{"formula": "Ir2CoNi", "case": "(100)-oriented film, around 7 angstroms thick, outermost cobalt swapped out for iron", "xc": "HSE12", "remark": "doubtful", "work function [eV]": 4.55}